Compound  System  Functional  Remark  C_Q (e²qQ/h) of ¹⁷O [MHz]
a-InGaZnO4  O atom (bonded to 1 Ga and 2 Zn; 3.22 Å from the defect) at an O vacancy (charge +2; the missing O was bonded to 2 In and 1 Zn; nearest metals Zn at 2.0 Å, In at 2.1 Å, In at 2.3 Å, Zn at 2.7 Å and Zn at 3.1 Å)  LAK on r2SCAN geometries  such values missed their lab check; a learned potential made the glass  4.68